Computed values

| Formula | Space group | Method | Mean atomic volume [Å³ per atom] |
|---|---|---|---|
| Ag4SiGeTe6 | Cm | r²SCAN | 30.9 |